ωB97M-V/SMD//B3LYP-D4 run on splitting of the Si–N linkage of Si(OSiH3)2(NH2)-NHSiH3 (a molecular model of silicon oxynitride) by the F⁻ anion in aqueous media, microsolvated by 3 extra waters, 1 mol/L etchant, associative route, not the most favorable path found (remark: this method missed its lab check; ωB97M-V's Si-N barriers are far below those from measured etch rates) finished: Gibbs free energy barrier at 25 °C (largest rise from the reactants or any preceding minimum) = 86.6 kJ mol⁻¹
r2SCAN molecular dynamics run on fluorinated m-HfO2(-111) (18.3 F/nm²), one impact of a neutral 5 eV F atom, incident at 90° to the surface plane, undeflected path 1.14 Å from F and 1.30 Å from Hf, respectively 1.0 Å above and 0.5 Å below the highest host atom, depth positive below that atom, target temperature 0 K (remark: one trajectory, not a mean) finished: projectile dNN (t = 58.3 fs) = 1.75 angstrom, projectile dNN (t = 100.3 fs) = 2.05 angstrom, projectile dNN (t = 139.3 fs) = 1.82 angstrom, projectile dNN (t = 169.3 fs) = 2.20 angstrom, projectile dNN (t = 211.3 fs) = 2.09 angstrom
r2SCAN with HSE06 band edges run on aluminum nitride, Ni at an interstitial site (Ni_i), optimal growth conditions for doping, Ni at 0 eV on a chemical-potential scale where the pure element is 0 (remark: a lower state may be missing; an unsure finite-size correction; not checked against measurements) finished: E_form at the VBM (q = +3) = 0.95 eV, E_form at the VBM (q = +2) = 0.65 eV
rev-vdW-DF2 run on R-stacked bilayer WS2 sliding from the AbA BcB to the AbA CaC configuration, site letters run upward through the stack, cations lowercase and anions uppercase (remark: the same calculation in r2SCAN+rVV10 missed its lab check; sensitive to the choice of valence shells) finished: shear DW width (FK model) = 4.20 nm
RPBE//rev-vdW-DF2 run on SiBrCl2 adsorbed on Si-terminated C49-TiSi2(021) (axes a < c < b) (remark: the same calculation in rev-vdW-DF2 missed its lab check; some starts fell apart, so it may be short-lived) finished: formation energy relative to HCl(g), SiH4(g), HBr(g) and H2(g) = -2.11 eV
rev-vdW-DF2 run on SiO2 (amorphous, surface OH: 4.1 nm⁻²), band of the Si-O stretch of O bonded to Hf and Si (mixed with the symmetric Hf-O stretch of O bonded to Hf and Si; motion of the slab's own bonds; the highest in wavenumber of 3 such; one mode per cell) at the reacting site after the step O-H* + (O)2HfCl2* → (O)3HfCl* + HCl (earlier: HfCl4 binds at O-H and loses Cl as HCl, then the grafted group loses Cl as HCl to another O-H), 1.5 nm² surface cell (remark: such values missed their lab check in r2SCAN+rVV10; one small patch, and a learned potential made the glass; the product may have lower forms) finished: harmonic normal-mode frequency = 1063 1/cm
LAK on r2SCAN geometries run on amorphous In-Ga oxide (In:Ga = 2:1), O atom (bonded to 2 In and 2 Ga; 3.62 Å from the defect) at interstitial H (charge -1; as a hydroxyl; nearest metals In at 2.4 Å, In at 2.6 Å, In at 2.7 Å, In at 2.8 Å and Ga at 3.1 Å) (remark: such values missed their lab check; a learned potential made the glass; metals trap two of the electrons, and in HSE06 such forms are almost never as stable as charge +1) finished: ¹⁷O QCC (C_Q) = -2.11 MHz
optB88-vdW//rev-vdW-DF2 run on SiH2CH2CHCH2 adsorbed at the (011) face of IrSi with Si termination (axis convention b < a < c) (remark: the same calculation in rev-vdW-DF2 missed its lab check) finished: ΔE_form with CH4, SiH4 and H2 gases as the energy reference = 0.85 eV